formula & symmetry & case & method & remark & result \\
\hline
CuGeP$_2$ & I$\bar{4}$2d & +2% (001) biaxial strain & PBEsol & without LO-TO splitting & highest zone-center phonon 352 cm-1 \\
PRhF$_6$ & R$\bar{3}$ & - & PBEsol & - & lowest optical phonon at the zone centre (negative if imaginary) 89.03 cm⁻¹ \\
InGa$_2$As$_3$ & I$\bar{4}$m2 & - & r2SCAN & - & formation energy -0.4 eV/atom \\
MgHgS2 & P-4m2 & - & r2SCAN & - & electron effective mass 0.18 m_e \\
In5As4Sb & R3m & - & PBEsol & - & elastic constant C44 21.66 GPa; Poisson's ratio (Hill average) 0.302; Vickers hardness (empirical estimate) 3.604 GPa; longitudinal speed of sound in a polycrystal 3.869 km/s; transverse speed of sound in a polycrystal 2.062 km/s; elastic Debye temperature 222.1 K \\
Ru3Pt & Pm-3m & - & HSE06 & - & density of states within about 0.4 eV of the Fermi level 0.727 states/eV per atom \\
In4GaAs2P3 & R3m & - & PBEsol & - & elastic constant C44 27.49 GPa; Poisson's ratio (Hill average) 0.291; Vickers hardness (empirical estimate) 4.649 GPa; longitudinal speed of sound in a polycrystal 4.553 km/s; transverse speed of sound in a polycrystal 2.471 km/s; elastic Debye temperature 279.2 K \\
MnRh$_2$Al$_3$ & P4/mmm & under biaxial strain of +3% in the (110) plane, other dimensions fixed & r2SCAN & - & magnetic moment 0.5 μB/atom \\